| crystal | symmetry | method | remark | result |
|---|---|---|---|---|
| BaCoF4 | Cc | PBEsol+U | signs depend on the cell's orientation | e11 component of the piezoelectric stress tensor -0.02 C/m2; e12 component of the piezoelectric stress tensor -0.06 C/m2; e13 component of the piezoelectric stress tensor 0.00 C/m2; e15 component of the piezoelectric stress tensor -0.03 C/m2; e24 component of the piezoelectric stress tensor -1.06 C/m2; e26 component of the piezoelectric stress tensor -0.02 C/m2 |
| Li7NbO6 | R3, rhombohedral | r2SCAN | signs depend on the cell's orientation | e11 component of the piezoelectric stress tensor 0.33 C/m2; e14 component of the piezoelectric stress tensor 0.07 C/m2; e15 component of the piezoelectric stress tensor -0.28 C/m2; e22 component of the piezoelectric stress tensor -0.45 C/m2; e31 component of the piezoelectric stress tensor -0.05 C/m2; e33 component of the piezoelectric stress tensor -0.01 C/m2 |
| defect chalcopyrite HgGa2Se4 | I-4, tetragonal | r²SCAN+rVV10 and r²SCAN | signs depend on the cell's orientation | e14 component of the piezoelectric stress tensor 0.27 C/m2; e15 component of the piezoelectric stress tensor -0.13 C/m2; e31 component of the piezoelectric stress tensor -0.04 C/m2; e36 component of the piezoelectric stress tensor 0.23 C/m2 |
| TiPtSi | F-43m, cubic | r2SCAN | signs depend on the cell's orientation | e14 component of the piezoelectric stress tensor 0.30 C/m2 |
| BaCoRhO6 | P1 | r²SCAN+U and HSE06 | signs depend on the cell's orientation | e31 component of the piezoelectric stress tensor 0.17 C/m2; e32 component of the piezoelectric stress tensor -0.15 C/m2; e33 component of the piezoelectric stress tensor 0.06 C/m2; e34 component of the piezoelectric stress tensor 0.04 C/m2; e35 component of the piezoelectric stress tensor 0.00 C/m2; e36 component of the piezoelectric stress tensor -0.06 C/m2 |
| MgSc2HfS6 | R3, rhombohedral | r2SCAN | signs depend on the cell's orientation | e11 component of the piezoelectric stress tensor -0.06 C/m2; e14 component of the piezoelectric stress tensor 0.16 C/m2; e15 component of the piezoelectric stress tensor -0.18 C/m2; e22 component of the piezoelectric stress tensor -0.08 C/m2; e31 component of the piezoelectric stress tensor -0.25 C/m2; e33 component of the piezoelectric stress tensor -0.20 C/m2 |
| Cu2HgSiTeS3 | Cm | r2SCAN | signs depend on the cell's orientation | e31 component of the piezoelectric stress tensor 0.15 C/m2; e32 component of the piezoelectric stress tensor 0.15 C/m2; e33 component of the piezoelectric stress tensor 0.08 C/m2; e35 component of the piezoelectric stress tensor 0.01 C/m2 |
| ScZrTaO6 | P42nm, tetragonal | r2SCAN | signs depend on the cell's orientation | e15 component of the piezoelectric stress tensor -0.11 C/m2; e31 component of the piezoelectric stress tensor -0.19 C/m2; e33 component of the piezoelectric stress tensor -0.15 C/m2 |
| CsCrP2S7 | C2, monoclinic | r²SCAN and HSE06 | signs depend on the cell's orientation | e34 component of the piezoelectric stress tensor -0.04 C/m2; e36 component of the piezoelectric stress tensor 0.09 C/m2 |
| Au3P11 | Cm, monoclinic | r2SCAN | signs depend on the cell's orientation | e11 component of the piezoelectric stress tensor -0.14 C/m2; e12 component of the piezoelectric stress tensor 0.08 C/m2; e13 component of the piezoelectric stress tensor 0.00 C/m2; e15 component of the piezoelectric stress tensor 0.16 C/m2; e24 component of the piezoelectric stress tensor -0.01 C/m2; e26 component of the piezoelectric stress tensor 0.00 C/m2 |
| InNbO4 | Pnc2, orthorhombic | r2SCAN | signs depend on the cell's orientation | e15 component of the piezoelectric stress tensor 0.38 C/m2; e24 component of the piezoelectric stress tensor 2.07 C/m2; e31 component of the piezoelectric stress tensor 0.45 C/m2; e32 component of the piezoelectric stress tensor 0.59 C/m2; e33 component of the piezoelectric stress tensor 1.15 C/m2 |
| ZnAl2Te2Se2 | P1 | r²SCAN+rVV10 and r²SCAN | signs depend on the cell's orientation | e31 component of the piezoelectric stress tensor 0.00 C/m2; e32 component of the piezoelectric stress tensor 0.01 C/m2; e33 component of the piezoelectric stress tensor 0.00 C/m2; e34 component of the piezoelectric stress tensor -0.01 C/m2; e35 component of the piezoelectric stress tensor -0.03 C/m2; e36 component of the piezoelectric stress tensor 0.09 C/m2 |